DFT results

| Crystal | Symmetry | System | Method | Theoretical band-gap energy [eV] | experimental value |
|---|---|---|---|---|---|
| InLu3S | Pm-3m, cubic | on the lattice of Sc3InS | WC | 0.00 | - |
| Al2AsSb | R3m, rhombohedral | - | PBEsol | 0.41 | - |
| Al2LuN3 | Imm2, orthorhombic | - | LDA | 2.15 | - |
| Sc2SrSe4 | Fd-3m, cubic | - | WC | 1.66 | - |
| Bi2SO6 | Ccce, orthorhombic | - | PBEsol+D3 | 2.31 | - |
| C40 VSi2 | P6222, hexagonal | +2% biaxial strain in the (11-20) plane | r2SCAN | 0.00 | unstrained VSi2 (P6222): band gap = 0 eV (a metal, no gap) |
| PtPdBa2H8 | C2/m, monoclinic | - | LDA | 1.71 | - |
| Mo4CaBaO8 | Amm2, orthorhombic | +3.6% uniaxial strain along [001] | HISS+SOC | 0.00 | - |